Simulation summary

Q: What does r²SCAN give for CaLa2C (space group P-3m1, #164)?
A: The states at Fermi level is 0.69 per eV per atom and the unenhanced Sommerfeld coefficient is 6.56 mJ/(mol K²).

Q: What does r²SCAN give for Sr8CuIn2 (space group C2/m, #12)?
A: The states at Fermi level is 0.57 per eV per atom and the unenhanced Sommerfeld coefficient is 14.7 mJ/(mol K²).

Task: estimate the r²SCAN result for La2AgO (space group Cmcm).
Answer: states at Fermi level 0.67 per eV per atom and unenhanced Sommerfeld coefficient 6.32 mJ/(mol K²)

Task: estimate the r²SCAN result for Sc2Zn2Al (space group Immm).
Answer: states at Fermi level 0.78 per eV per atom and unenhanced Sommerfeld coefficient 9.20 mJ/(mol K²)

Q: What does r²SCAN give for BaZn (space group Cmcm, #63)?
A: The states at Fermi level is 0.47 per eV per atom and the unenhanced Sommerfeld coefficient is 2.20 mJ/(mol K²).

Task: estimate the r²SCAN result for BaSr2Mg (space group P4mm).
Answer: states at Fermi level 0.82 per eV per atom and unenhanced Sommerfeld coefficient 7.72 mJ/(mol K²)

Q: What does r2SCAN+rVV10 give for NaAl2Br8 (space group C2/m, #12)?
A: The states at Fermi level is 0.38 per eV per atom and the unenhanced Sommerfeld coefficient is 9.8 mJ/(mol K²).

Q: What does r²SCAN give for Sr2CaMg2 (space group P21/m, #11)?
A: The states at Fermi level is 0.73 per eV per atom and the unenhanced Sommerfeld coefficient is 8.55 mJ/(mol K²).

Task: estimate the r2SCAN+rVV10 result for Y6PtGe2Se3 (space group C2/m, #12).
Answer: states at Fermi level 0.35 per eV per atom and unenhanced Sommerfeld coefficient 9.8 mJ/(mol K²)

Q: What does r²SCAN give for Y2ScZnC (space group P4/mmm, #123)?
A: The states at Fermi level is 0.61 per eV per atom and the unenhanced Sommerfeld coefficient is 7.20 mJ/(mol K²).

Task: estimate the r2SCAN+rVV10 result for MnTeS2 (space group P2/m, #10).
Answer: states at Fermi level 0.17 per eV per atom and unenhanced Sommerfeld coefficient 1.64 mJ/(mol K²)

Q: What does r²SCAN give for KLaRhO3 (space group C2/m, #12)?
A: The states at Fermi level is 0.15 per eV per atom and the unenhanced Sommerfeld coefficient is 2.16 mJ/(mol K²).

Task: estimate the r²SCAN result for FeWN2 (space group P63/mmc, #194).
Answer: states at Fermi level 0.18 per eV per atom and unenhanced Sommerfeld coefficient 1.68 mJ/(mol K²)

Q: What does r²SCAN give for Ba2Sr4Ca3 (space group C2/m)?
A: The states at Fermi level is 0.41 per eV per atom and the unenhanced Sommerfeld coefficient is 8.64 mJ/(mol K²).

Task: estimate the r²SCAN result for Ba5Au2Sb (space group I4/mcm, #140).
Answer: states at Fermi level 0.45 per eV per atom and unenhanced Sommerfeld coefficient 8.48 mJ/(mol K²)